First-principles data

monoclinic hafnium oxide, substitutional Nb on the Hf site adjacent to a F interstitial defect (Nb_Hf–F_i), charge +1, spin 1/2, about C1 symmetry, nucleus: F with 2 O at 2.09 to 2.34 Å and 3 Hf at 2.23 to 2.42 Å, part of the defect, 2.09 Å from the atom with the most spin
functional: PBEsol on HSE06 geometries
remark: in a test radical the isotropic part was over 25% off the all-electron value
isotropic ¹⁹F hyperfine coupling constant: 232 MHz
anisotropic ¹⁹F hyperfine constant b (A∥ = a + 2b): 197 MHz